Relaxed structures from a DFT study of the etch step (*Ge)GeF3 + H2O(g) → *GeH + GeF3(OH)(g) (H2O breaking the last Ge-Ge back bond; once the site has reacted with 2 HF) on Ge(110), with one H on each top Ge atom

They can include metastable forms, forms that only their symmetry keeps from distorting, and reference structures, such as a clean host or a free molecule. Many lattices were held, and may come from another functional. Learned potentials proposed many of the starting structures, and made any amorphous part.

A slab (3 F, 60 Ge, 27 H and 1 O atoms), relaxed in r2SCAN+rVV10 with the first 24 atoms held:
91
Lattice="11.9997 0 0 0 11.3135 0 0 0 27.5" pbc="T T F"
H 2 0.518 6
H 6 0.518 6
H 10 0.518 6
H 0 3.724 6
H 4 3.724 6
H 8 3.724 6
H 2 6.175 6
H 6 6.175 6
H 10 6.175 6
H 0 9.381 6
H 4 9.381 6
H 8 9.381 6
Ge 2 1.414 7.253
Ge 6 1.414 7.253
Ge 10 1.414 7.253
Ge 0 2.828 7.253
Ge 4 2.828 7.253
Ge 8 2.828 7.253
Ge 2 7.071 7.253
Ge 6 7.071 7.253
Ge 10 7.071 7.253
Ge 0 8.485 7.253
Ge 4 8.485 7.253
Ge 8 8.485 7.253
Ge 2.006 0.002 9.239
Ge 5.999 0.011 9.245
Ge 9.995 0 9.238
Ge 4.002 4.241 9.241
Ge 7.996 4.244 9.237
Ge 0.001 4.254 9.232
Ge 2.008 5.661 9.24
Ge 5.998 5.655 9.239
Ge 9.993 5.659 9.24
Ge 0.001 9.903 9.235
Ge 4.008 9.9 9.238
Ge 7.991 9.901 9.234
Ge 2.004 1.421 11.236
Ge 9.998 1.423 11.231
Ge 0 2.831 11.217
Ge 4.034 2.799 11.221
Ge 7.966 2.799 11.212
Ge 2.023 7.084 11.231
Ge 5.996 7.074 11.23
Ge 9.981 7.088 11.228
Ge 0.003 8.473 11.222
Ge 7.98 8.514 11.247
Ge 6 1.331 11.303
Ge 4.018 8.522 11.261
Ge 4.025 4.253 13.199
Ge 7.975 4.268 13.175
Ge 11.996 4.25 13.209
Ge 1.999 5.667 13.234
Ge 10 5.68 13.237
Ge 0.002 9.89 13.204
Ge 4.135 9.995 13.227
Ge 7.861 9.999 13.196
Ge 2.031 11.261 13.187
Ge 9.972 11.257 13.176
Ge 5.996 5.705 13.272
Ge 6.001 0.307 13.548
Ge 7.988 8.524 15.141
Ge 1.941 1.337 15.179
Ge 10.064 1.334 15.164
Ge 0.001 2.805 15.172
Ge 8.354 3.027 15.237
Ge 2.009 7.11 15.202
Ge 9.986 7.127 15.211
Ge 0.003 8.485 15.191
Ge 3.993 8.521 15.171
Ge 3.665 3.018 15.28
Ge 5.991 7.135 15.252
H 5.003 2.232 15.845
H 6.993 2.226 15.768
H 8.577 3.969 16.439
H 0.006 9.398 16.443
H 8.004 9.427 16.426
H 1.947 0.513 16.486
H 10.027 0.519 16.477
H 11.985 3.662 16.461
H 3.406 3.984 16.456
H 2.006 6.227 16.474
H 6.011 6.238 16.507
H 9.971 6.243 16.482
H 3.957 9.38 16.465
H 6.819 10.96 16.698
O 5.98 0.112 16.865
Ge 6.074 2.24 17.26
F 6.035 3.973 17.451
H 5.614 11.067 17.687
F 7.472 1.86 18.221
F 4.774 1.795 18.331

A slab (3 F, 60 Ge, 27 H and 1 O atoms), relaxed in r2SCAN+rVV10 with the first 24 atoms held:
91
Lattice="11.9997 0 0 0 11.3135 0 0 0 27.5" pbc="T T F"
H 2 0.518 6
H 6 0.518 6
H 10 0.518 6
H 0 3.724 6
H 4 3.724 6
H 8 3.724 6
H 2 6.175 6
H 6 6.175 6
H 10 6.175 6
H 0 9.381 6
H 4 9.381 6
H 8 9.381 6
Ge 2 1.414 7.253
Ge 6 1.414 7.253
Ge 10 1.414 7.253
Ge 0 2.828 7.253
Ge 4 2.828 7.253
Ge 8 2.828 7.253
Ge 2 7.071 7.253
Ge 6 7.071 7.253
Ge 10 7.071 7.253
Ge 0 8.485 7.253
Ge 4 8.485 7.253
Ge 8 8.485 7.253
Ge 2.007 0.003 9.239
Ge 9.994 0.001 9.238
Ge 0.001 4.246 9.232
Ge 4.004 4.239 9.242
Ge 7.997 4.239 9.241
Ge 2.003 5.653 9.236
Ge 6 5.651 9.237
Ge 9.998 5.654 9.237
Ge 0.001 9.908 9.231
Ge 4.008 9.9 9.234
Ge 7.993 9.9 9.234
Ge 6.001 0.01 9.253
Ge 2.003 1.418 11.239
Ge 9.997 1.419 11.235
Ge -0.001 2.829 11.223
Ge 4.027 2.802 11.229
Ge 7.976 2.806 11.229
Ge 2.005 7.079 11.22
Ge 5.999 7.068 11.226
Ge 9.998 7.082 11.22
Ge 0.001 8.489 11.22
Ge 4.007 8.495 11.233
Ge 7.993 8.493 11.232
Ge 6.002 1.35 11.307
Ge 11.998 4.239 13.221
Ge 4.019 4.275 13.189
Ge 7.993 4.281 13.187
Ge 1.988 5.673 13.226
Ge 10.013 5.686 13.229
Ge 0.001 9.901 13.211
Ge 4.102 9.935 13.202
Ge 7.898 9.944 13.193
Ge 2.037 11.264 13.194
Ge 9.966 11.267 13.191
Ge 6.005 5.705 13.268
Ge 5.997 0.18 13.47
Ge 1.958 1.337 15.192
Ge 10.031 1.353 15.18
Ge -0.001 2.779 15.181
Ge 2.006 7.107 15.201
Ge 10.001 7.122 15.21
Ge 0.007 8.49 15.192
Ge 3.995 8.504 15.177
Ge 7.998 8.505 15.163
Ge 3.626 3.075 15.278
Ge 8.361 3.088 15.278
Ge 5.996 7.122 15.255
H 5.995 0.322 15.585
H 5.01 2.393 15.828
H 6.993 2.422 15.799
H 3.341 4.051 16.438
H 8.681 4.069 16.422
H 0.012 9.403 16.444
H 3.967 9.4 16.441
H 8.014 9.42 16.429
H 1.992 0.519 16.5
H 9.993 0.523 16.484
H 11.998 3.643 16.465
H 1.989 6.216 16.466
H 6.009 6.21 16.499
H 10.002 6.231 16.475
O 5.973 0.315 16.619
H 6.776 11.167 16.917
Ge 5.968 2.205 17.311
F 6.027 3.933 17.54
F 7.346 1.744 18.258
F 4.604 1.834 18.296

A slab (3 F, 60 Ge, 27 H and 1 O atoms), relaxed in r2SCAN+rVV10 with the first 24 atoms held:
91
Lattice="11.9997 0 0 0 11.3135 0 0 0 27.5" pbc="T T F"
H 2 0.518 6
H 6 0.518 6
H 10 0.518 6
H 0 3.724 6
H 4 3.724 6
H 8 3.724 6
H 2 6.175 6
H 6 6.175 6
H 10 6.175 6
H 0 9.381 6
H 4 9.381 6
H 8 9.381 6
Ge 2 1.414 7.253
Ge 6 1.414 7.253
Ge 10 1.414 7.253
Ge 0 2.828 7.253
Ge 4 2.828 7.253
Ge 8 2.828 7.253
Ge 2 7.071 7.253
Ge 6 7.071 7.253
Ge 10 7.071 7.253
Ge 0 8.485 7.253
Ge 4 8.485 7.253
Ge 8 8.485 7.253
Ge 2.003 -0.001 9.236
Ge 9.997 0 9.239
Ge 0.001 4.243 9.234
Ge 4.001 4.24 9.248
Ge 8 4.244 9.242
Ge 2 5.654 9.236
Ge 5.999 5.655 9.239
Ge 10.002 5.656 9.235
Ge 0.001 9.904 9.234
Ge 4 9.897 9.238
Ge 7.999 9.898 9.237
Ge 5.999 11.31 9.226
Ge 2.001 1.41 11.233
Ge 5.999 1.404 11.213
Ge 9.998 1.414 11.234
Ge 0.001 2.825 11.227
Ge 7.995 2.827 11.24
Ge 1.997 7.065 11.23
Ge 5.997 7.061 11.239
Ge 10.008 7.07 11.227
Ge 0.002 8.492 11.229
Ge 3.997 8.48 11.235
Ge 8.001 8.476 11.231
Ge 4.003 2.824 11.251
Ge 9.992 0.002 13.232
Ge 0.003 4.222 13.232
Ge 8.002 4.245 13.239
Ge 1.998 5.647 13.222
Ge 10.009 5.648 13.212
Ge 5.998 5.657 13.248
Ge -0.001 9.906 13.228
Ge 3.995 9.884 13.237
Ge 8.001 9.893 13.225
Ge 2.007 11.312 13.228
Ge 5.994 11.277 13.171
Ge 4.002 4.231 13.26
H 5.995 0.887 14.394
Ge 1.979 1.393 15.222
Ge 9.998 1.416 15.217
Ge 11.997 2.779 15.205
Ge 1.989 7.073 15.202
Ge 5.986 7.084 15.23
Ge 10.029 7.064 15.197
Ge 8.017 8.43 15.183
Ge 0.006 8.476 15.199
Ge 3.981 8.467 15.225
Ge 8.196 3.018 15.331
Ge 3.774 3.002 15.36
H 6.876 2.363 15.737
H 5.091 2.363 15.825
H 3.372 4.046 16.425
H 8.569 4.051 16.416
H 1.961 0.489 16.475
H 9.994 0.514 16.478
H 0.001 3.685 16.461
H 1.961 6.184 16.469
H 6.003 6.174 16.484
H 10.033 6.179 16.466
H 8.085 9.319 16.474
H 3.942 9.361 16.486
H 11.997 9.37 16.463
O 6.153 11.125 16.741
H 6.903 10.502 16.779
Ge 5.816 0.587 18.246
F 4.168 1.014 18.281
F 6.701 2.026 18.484
F 6.148 10.9 19.588

A slab (3 F, 60 Ge, 27 H and 1 O atoms), relaxed in r2SCAN+rVV10 with the first 24 atoms held:
91
Lattice="11.9997 0 0 0 11.3135 0 0 0 27.5" pbc="T T F"
H 2 0.518 6
H 6 0.518 6
H 10 0.518 6
H 0 3.724 6
H 4 3.724 6
H 8 3.724 6
H 2 6.175 6
H 6 6.175 6
H 10 6.175 6
H 0 9.381 6
H 4 9.381 6
H 8 9.381 6
Ge 2 1.414 7.253
Ge 6 1.414 7.253
Ge 10 1.414 7.253
Ge 0 2.828 7.253
Ge 4 2.828 7.253
Ge 8 2.828 7.253
Ge 2 7.071 7.253
Ge 6 7.071 7.253
Ge 10 7.071 7.253
Ge 0 8.485 7.253
Ge 4 8.485 7.253
Ge 8 8.485 7.253
Ge 9.988 0.003 9.231
Ge -0.001 4.234 9.228
Ge 4.011 4.235 9.233
Ge 2 5.649 9.226
Ge 9.999 5.643 9.227
Ge 6.002 5.659 9.24
Ge 4.004 9.905 9.238
Ge 7.997 9.904 9.238
Ge 11.992 9.922 9.219
Ge 2.005 11.309 9.227
Ge 5.999 0.011 9.292
Ge 7.989 4.228 9.252
Ge 2.007 1.393 11.224
Ge 9.988 1.386 11.241
Ge 3.985 2.838 11.243
Ge 11.994 2.787 11.196
Ge 1.968 7.117 11.174
Ge 6.006 7.074 11.235
Ge 10.022 7.079 11.197
Ge 4 8.481 11.22
Ge 8.013 8.473 11.216
Ge 11.985 8.536 11.212
Ge 8.009 2.826 11.275
Ge 5.997 1.426 11.356
Ge 3.929 4.36 13.141
Ge 1.916 5.688 13.115
Ge 2.007 0.009 13.242
Ge 11.993 4.211 13.153
Ge 8.009 4.288 13.226
Ge 5.987 5.68 13.234
Ge 10.028 5.652 13.161
Ge 0.001 9.912 13.244
Ge 9.992 0.013 13.271
Ge 3.928 9.797 13.287
Ge 8.076 9.785 13.28
Ge 6.011 11.106 13.289
H 5.198 2.164 14.732
Ge 0.041 2.836 15.15
Ge 3.925 2.953 15.082
Ge 1.921 6.977 15.144
Ge 2.029 1.461 15.199
Ge 10.046 1.469 15.235
Ge 10.065 7.003 15.168
Ge 0.002 8.454 15.195
Ge 5.974 7.054 15.253
Ge 3.898 8.345 15.259
Ge 8.056 8.334 15.257
Ge 8.288 3.144 15.352
Ge 6.125 0.178 15.805
H 6.912 2.685 15.853
H 4.175 3.725 16.388
H 0.039 3.77 16.385
H 8.767 4.212 16.357
H 1.862 6.013 16.354
H 10.161 6.09 16.412
H 2.054 0.599 16.476
H 10.153 0.604 16.503
H 5.983 6.081 16.459
H 3.63 9.212 16.5
H 8.227 9.226 16.498
H 0.014 9.328 16.469
F 5.853 9.913 16.52
F 7.647 0.435 16.618
F 5.045 1.012 16.921
H 3.893 11.263 18.068
O 3.181 10.75 18.473
H 3.627 10.191 19.117

A slab (3 F, 60 Ge, 27 H and 1 O atoms), relaxed in r2SCAN+rVV10 with the first 24 atoms held:
91
Lattice="11.9997 0 0 0 11.3135 0 0 0 27.5" pbc="T T F"
H 2 0.518 6
H 6 0.518 6
H 10 0.518 6
H 0 3.724 6
H 4 3.724 6
H 8 3.724 6
H 2 6.175 6
H 6 6.175 6
H 10 6.175 6
H 0 9.381 6
H 4 9.381 6
H 8 9.381 6
Ge 2 1.414 7.253
Ge 6 1.414 7.253
Ge 10 1.414 7.253
Ge 0 2.828 7.253
Ge 4 2.828 7.253
Ge 8 2.828 7.253
Ge 2 7.071 7.253
Ge 6 7.071 7.253
Ge 10 7.071 7.253
Ge 0 8.485 7.253
Ge 4 8.485 7.253
Ge 8 8.485 7.253
Ge -0.001 4.237 9.232
Ge 4.007 4.235 9.236
Ge 7.991 4.234 9.24
Ge 2.001 5.653 9.228
Ge 6 5.66 9.24
Ge 9.995 5.653 9.232
Ge 4.009 9.898 9.248
Ge 7.993 9.902 9.245
Ge 11.998 9.919 9.217
Ge 2.01 11.306 9.232
Ge 9.992 11.306 9.224
Ge 5.999 0.01 9.278
Ge 2.009 1.375 11.244
Ge 9.998 1.375 11.229
Ge 0.003 2.782 11.198
Ge 3.989 2.812 11.231
Ge 8.013 2.804 11.234
Ge 1.977 7.122 11.177
Ge 6.003 7.075 11.233
Ge 10.01 7.103 11.196
Ge 11.991 8.534 11.211
Ge 6.001 1.408 11.337
Ge 4.005 8.498 11.257
Ge 7.996 8.5 11.252
Ge 3.93 4.343 13.118
Ge 1.923 5.697 13.124
Ge 10.03 5.659 13.141
Ge 11.988 4.217 13.151
Ge 8.035 4.26 13.176
Ge 6.009 5.634 13.201
Ge 0.008 9.896 13.249
Ge 3.986 9.825 13.339
Ge 8.038 9.831 13.326
Ge 6.017 11.223 13.343
Ge 2.019 11.301 13.274
Ge 10 11.305 13.252
H 5.052 2.29 14.976
Ge 10.058 1.428 15.216
Ge 1.95 1.454 15.224
Ge 11.997 2.853 15.158
Ge 3.721 3.079 15.155
Ge 1.957 6.986 15.166
Ge 6.019 6.977 15.218
Ge 10.06 6.983 15.162
Ge 0.008 8.431 15.199
Ge 8.307 3.067 15.274
Ge 3.982 8.299 15.271
Ge 8.051 8.318 15.259
H 6.946 2.353 15.418
Ge 5.858 0.717 15.761
F 4.375 11.166 16.154
H 11.979 3.777 16.398
H 3.855 3.931 16.426
H 8.44 4.08 16.417
H 1.88 6.017 16.371
H 6.032 6.018 16.433
H 10.13 6.046 16.39
H 10.097 0.54 16.472
H 1.935 0.659 16.54
H 0 9.311 16.471
F 7.129 11.061 16.508
H 3.91 9.022 16.623
H 8.152 9.083 16.586
F 5.679 1.753 17.193
H 8.298 0.92 17.945
O 8.337 1.862 18.151
H 7.4 2.093 18.194

A slab (3 F, 60 Ge, 27 H and 1 O atoms), relaxed in r2SCAN+rVV10 with the first 24 atoms held:
91
Lattice="11.9997 0 0 0 11.3135 0 0 0 27.5" pbc="T T F"
H 2 0.518 6
H 6 0.518 6
H 10 0.518 6
H 0 3.724 6
H 4 3.724 6
H 8 3.724 6
H 2 6.175 6
H 6 6.175 6
H 10 6.175 6
H 0 9.381 6
H 4 9.381 6
H 8 9.381 6
Ge 2 1.414 7.253
Ge 6 1.414 7.253
Ge 10 1.414 7.253
Ge 0 2.828 7.253
Ge 4 2.828 7.253
Ge 8 2.828 7.253
Ge 2 7.071 7.253
Ge 6 7.071 7.253
Ge 10 7.071 7.253
Ge 0 8.485 7.253
Ge 4 8.485 7.253
Ge 8 8.485 7.253
Ge 0 4.235 9.232
Ge 4.007 4.234 9.236
Ge 7.992 4.234 9.24
Ge 2.001 5.652 9.229
Ge 6 5.66 9.24
Ge 9.997 5.651 9.23
Ge 4.008 9.898 9.248
Ge 7.992 9.902 9.245
Ge 11.998 9.921 9.216
Ge 2.009 11.307 9.23
Ge 9.991 11.307 9.225
Ge 5.998 0.01 9.278
Ge 2.006 1.374 11.243
Ge 9.997 1.376 11.231
Ge 0.001 2.783 11.201
Ge 3.987 2.811 11.231
Ge 8.013 2.805 11.233
Ge 1.977 7.122 11.176
Ge 6.003 7.077 11.233
Ge 10.017 7.105 11.19
Ge 8.001 8.496 11.249
Ge 11.995 8.537 11.209
Ge 6.001 1.407 11.337
Ge 4.004 8.498 11.257
Ge 3.927 4.343 13.116
Ge 1.921 5.697 13.123
Ge 10.037 5.667 13.137
Ge 11.989 4.215 13.155
Ge 8.041 4.275 13.165
Ge 6.005 5.637 13.2
Ge 3.985 9.825 13.335
Ge 8.042 9.825 13.322
Ge 0.008 9.893 13.251
Ge 6.02 11.212 13.332
Ge 2.018 11.301 13.273
Ge 10.001 11.305 13.255
H 5.043 2.26 14.922
Ge 3.733 3.069 15.148
Ge 10.058 1.431 15.221
Ge 1.953 1.454 15.224
Ge 0 2.852 15.163
Ge 1.958 6.985 15.164
Ge 6.015 6.978 15.219
Ge 10.058 6.982 15.164
Ge 0.008 8.429 15.203
H 6.954 2.31 15.314
Ge 8.302 3.066 15.251
Ge 3.979 8.304 15.269
Ge 8.049 8.317 15.261
Ge 5.891 0.72 15.734
F 4.426 11.156 16.159
H 11.985 3.78 16.401
H 3.909 3.905 16.425
H 8.354 4.047 16.429
H 1.886 6.014 16.368
H 6.027 6.019 16.435
H 10.128 6.033 16.384
H 10.087 0.549 16.481
H 1.947 0.653 16.537
H 0.003 9.311 16.474
F 7.186 11.092 16.48
H 3.9 9.03 16.619
H 8.145 9.083 16.587
F 5.718 1.778 17.15
H 8.299 0.916 17.968
O 8.343 1.849 18.208
H 7.408 2.094 18.215

A slab (59 Ge and 26 H atoms), relaxed in r2SCAN+rVV10 with the first 24 atoms held:
85
Lattice="11.9997 0 0 0 11.3135 0 0 0 27.5" pbc="T T F"
H 2 0.518 6
H 6 0.518 6
H 10 0.518 6
H 0 3.724 6
H 4 3.724 6
H 8 3.724 6
H 2 6.175 6
H 6 6.175 6
H 10 6.175 6
H 0 9.381 6
H 4 9.381 6
H 8 9.381 6
Ge 2 1.414 7.253
Ge 6 1.414 7.253
Ge 10 1.414 7.253
Ge 0 2.828 7.253
Ge 4 2.828 7.253
Ge 8 2.828 7.253
Ge 2 7.071 7.253
Ge 6 7.071 7.253
Ge 10 7.071 7.253
Ge 0 8.485 7.253
Ge 4 8.485 7.253
Ge 8 8.485 7.253
Ge 2.002 0.001 9.236
Ge 6 0.001 9.235
Ge 9.999 0.002 9.236
Ge 3.997 4.24 9.245
Ge 7.997 4.239 9.245
Ge 11.998 4.243 9.234
Ge 1.997 5.656 9.236
Ge 5.998 5.652 9.236
Ge 9.998 5.654 9.236
Ge 0 9.904 9.234
Ge 4.001 9.9 9.235
Ge 8.001 9.901 9.235
Ge 2.002 1.415 11.231
Ge 6 1.409 11.232
Ge 9.999 1.415 11.231
Ge 0.001 2.831 11.23
Ge 4.003 2.828 11.249
Ge 7.998 2.828 11.249
Ge 1.991 7.069 11.229
Ge 5.999 7.059 11.233
Ge 10.004 7.067 11.229
Ge 3.997 8.474 11.223
Ge 8.001 8.477 11.225
Ge 11.997 8.492 11.227
Ge 9.99 0 13.224
Ge -0.001 4.238 13.231
Ge 7.999 4.243 13.249
Ge 1.998 5.659 13.226
Ge 6.001 5.659 13.242
Ge 10 5.66 13.227
Ge -0.001 9.91 13.221
Ge 3.995 9.875 13.22
Ge 8.005 9.88 13.223
Ge 2.011 11.308 13.219
Ge 5.998 11.261 13.181
Ge 4.001 4.243 13.251
H 5.996 0.818 14.452
Ge 1.986 1.403 15.201
Ge 10.011 1.412 15.207
Ge 0.002 2.783 15.189
Ge 1.988 7.089 15.206
Ge 6.002 7.087 15.22
Ge 10.01 7.092 15.206
Ge 0 8.488 15.197
Ge 3.995 8.465 15.209
Ge 8.005 8.471 15.214
Ge 3.781 3.012 15.346
Ge 8.206 3.009 15.341
H 6.899 2.349 15.795
H 5.088 2.373 15.831
H 8.596 4.046 16.418
H 3.36 4.053 16.409
H 1.974 0.502 16.459
H 10.024 0.51 16.466
H 0.008 3.68 16.453
H 1.965 6.199 16.471
H 6.001 6.174 16.472
H 10.033 6.199 16.47
H 0 9.388 16.457
H 3.995 9.389 16.452
H 8.007 9.393 16.46
